First-principles data

DFT (PBEsol) gives MgSiP<sub>2</sub> (space group R-3m, No. 166) an enthalpy of formation of -0.27 eV atom⁻¹.
DFT (LDA) predicts that HgPbS<sub>2</sub> (space group R-3m, No. 166) has an enthalpy of formation of -0.39 eV atom⁻¹.
DFT (PBE) gives fluorite-type CuAl<sub>2</sub> an enthalpy of formation of -0.18 eV atom⁻¹. In experiments on CuAl2 (I4/mcm), the formation enthalpy is -9.75 kcal/mol (298 K).
DFT (PBE) predicts that Ru<sub>2</sub>PbSrO<sub>6</sub> (space group I-42m, No. 121) has an enthalpy of formation of -1.35 eV atom⁻¹.